DFT results

Within r2SCAN meta-GGA, V11MnN6H2 (space group No. 44) is found to have a mass density of 6.10 g/cc, an energy relative to competing phases of 93 meV/atom, a cohesive energy per atom of 5.28 eV per atom and a DOS at EF of 0.45 per eV per atom.

Within r2SCAN meta-GGA, chalcopyrite copper aluminum ditelluride is found to have a mass density of 5.24 g/cc, an energy relative to competing phases of -35 meV/atom and a cohesive energy per atom of 3.43 eV per atom. When it is measured, the density is 5.5 g/cm³ (chalcopyrite).

Within r²SCAN+rVV10, IrBiYSe5 (space group No. 11) is found to have a mass density of 7.39 g/cc, an energy relative to competing phases of 56 meV/atom and a cohesive energy per atom of 4.42 eV per atom.

MoC2 (space group No. 150) was studied in r2SCAN meta-GGA, where its mass density equals 7.48 g/cc, its energy relative to competing phases equals 222 meV/atom, its cohesive energy per atom equals 6.84 eV per atom and its DOS at EF equals 0.23 per eV per atom.

ScHf3C3N9 (space group No. 4) was studied in r²SCAN+rVV10, where its mass density equals 5.89 g/cc and its cohesive energy per atom equals 6.79 eV per atom.

Within r2SCAN meta-GGA, GaRh2B (space group No. 164) is found to have a mass density of 9.46 g/cc, a cohesive energy per atom of 5.43 eV per atom and a DOS at EF of 0.412 per eV per atom.

tetragonal BiCoO3 (space group P4mm) was studied in r2SCAN meta-GGA, where its mass density equals 8.00 g/cc, its energy relative to competing phases equals 45 meV/atom and its cohesive energy per atom equals 4.37 eV per atom.

Within r2SCAN meta-GGA, Pd5Co3 (space group No. 123) is found to have a mass density of 10.86 g/cc, an energy relative to competing phases of -4 meV/atom, a cohesive energy per atom of 4.36 eV per atom and a DOS at EF of 0.62 per eV per atom.

CaC2As2 (space group P-1) was studied in r²SCAN+rVV10, where its mass density equals 3.99 g/cc, its energy relative to competing phases equals 51 meV/atom, its cohesive energy per atom equals 5.23 eV per atom and its DOS at EF equals 0.11 per eV per atom.

AlRh5Sc2B2 (space group No. 127) was studied in r2SCAN meta-GGA, where its mass density equals 8.29 g/cc, its energy relative to competing phases equals -85 meV/atom, its cohesive energy per atom equals 6.14 eV per atom and its DOS at EF equals 0.25 per eV per atom.

Ti2ZnGeS6 (space group No. 2) was studied in r²SCAN+rVV10, where its mass density equals 3.61 g/cc, its energy relative to competing phases equals 102 meV/atom, its cohesive energy per atom equals 4.47 eV per atom and its DOS at EF equals 0.03 per eV per atom.

BiIn2Sb (space group No. 10) was studied in r²SCAN+rVV10, where its mass density equals 6.35 g/cc, its cohesive energy per atom equals 2.68 eV per atom and its DOS at EF equals 0.042 per eV per atom.